DFT results

AgCu8 (space group I4/mmm) / MACE-MPA-0 (machine-learned potential) (remark: without LO-TO splitting) / highest zone-center phonon 209 cm-1
Ta-Ru compound TaRu3 (space group P63/mmc) / SevenNet-l3i5 (machine-learned potential) (remark: without LO-TO splitting) / highest zone-center phonon 205 cm-1